DFT results

bare Mo(110) versus amorphous SiO2 with 4.1 OH per nm², initial uptake of MoCl5 after the inhibitor p-toluidine (100 Pa; a full layer wherever it stays), precursor at 10 Pa | transition-state theory on rev-vdW-DF2//r2SCAN+rVV10 (no better than guessing on published processes) (remark: this method missed its lab check on sticking probabilities; first steps on ideal surfaces, not a film's selectivity; one patch of a glass that a learned potential made; the slab has a lower form; this approach missed its lab check on selectivity; uptake on Mo(110) may be too high; uptake on SiO2 may be too low) | log10(R_Mo(110)/R_SiO2) for uptake at 250 °C 2.0 | log10(R_Mo(110)/R_SiO2) for uptake at 400 °C 2.5